Calculated properties

Sc2RuRh in P4/mmm was studied in DFT (r2SCAN), where its EFG asymmetry (Rh) equals 0.00.

Within DFT (r2SCAN), Sr3CaCu in Pm-3m is found to have an EFG asymmetry (Sr) of 0.00, a Vzz at the Ca nucleus of 0.00 ×10²¹ V/m² and a Vzz at the Cu nucleus of 0.00 ×10²¹ V/m².

Within r²SCAN+rVV10, Ga₂BaSb₂ in R3̄m is found to have an EFG asymmetry (Sb) of 0.00, an absolute value of eQV_zz/h at the antimony nucleus of 213 MHz and a position of the highest-frequency peak in the antimony NQR spectrum of 64.0 MHz.

Within DFT (r2SCAN), Nb₃PaK₄O₁₂ in Im3̄m is found to have an EFG asymmetry (Nb) of 0.00, an absolute value of eQV_zz/h at the niobium nucleus of 74.3 MHz and a position of the highest-frequency peak in the niobium NQR spectrum of 12.4 MHz.

Within r²SCAN+rVV10, Mn₂AgTe₄ in Fd3̄m is found to have an EFG asymmetry (Te) of 0.00.

Within DFT (r2SCAN), CrMoW₂ in P4/mmm is found to have an EFG asymmetry (Cr) of 0.00, an absolute value of eQV_zz/h at the chromium nucleus of 5.14 MHz and a position of the highest-frequency peak in the chromium NQR spectrum of 2.57 MHz.

MnCr2Te4 in Fd-3m was studied in r²SCAN+rVV10, where its EFG asymmetry (Te) equals 0.00.

Ba₃NaN in P6₃/mmc was studied in r²SCAN+rVV10, where its EFG asymmetry (N) equals 0.00, its absolute value of eQV_zz/h at the nitrogen nucleus equals 0.632 MHz and its position of the highest-frequency peak in the nitrogen NQR spectrum equals 0.474 MHz.